Simulation summary

| formula | space group | method | remark | mixing enthalpy with respect to I4/m Ta4CrC4 and I4/m Ta4VC4 [meV/atom] |
|---|---|---|---|---|
| tetragonal Ta8VCrC8 | P4/m, no. 83 | GAM | doubtful: it includes the strain energy of another functional's geometry | -1.910 |